Calculated properties

According to rev-vdW-DF2//r²SCAN+rVV10, the etch step *Hf + *OH + HF(g) + NH3(g) → *Hf-F + H2O(g) + NH3(g) (HF turning OH into H2O, with NH3 as the proton's relay) on amorphous HfO2 with an OH coverage of 6.7 nm⁻² (surface unit cell of 1.19 nm²) (remark: not checked against measurements; a better way to the gas may need less; one patch of a glass that a learned potential made; the product is barely a minimum) has a total desorption energy of both volatile products of 1.80 eV.

According to HSE06-D3(BJ)//r²SCAN+rVV10, a neutral N atom on Si's site in H-covered Si(001)-2×1, strained by −1.5% in its plane (surface cell area 2.29 nm²) (remark: r2SCAN+rVV10 missed its lab check; includes a rearrangement of the surface; its electronic state is in doubt) has a ΔE(9→top), negative when favorable of -0.73 eV.